First-principles data

With HISS, we obtain for a Si substitutional on Hf in monoclinic HfO2 (overall spin moment 0 μB when the defect charge is 0, 1 μB when it is -1, metastable arrangement when it is 0) (remark: from an extrapolated curve; such values missed their lab check) a relaxation energy (charge -1, from the geometry of charge 0) of 3.10 eV. Calculations on a B substitutional on Si in α-quartz O2Si (P3_221, no. 154) (overall spin moment 2 μB when the defect charge is +1, 1 μB when it is 0, metastable arrangement when it is +1) with DFT-r2SCAN (remark: the same atoms are lower as another defect; one charge would lose its carrier to a band; from an extrapolated curve; such values missed their lab check) yield a relaxation energy (charge +1, from the geometry of charge 0) of 0.93 eV.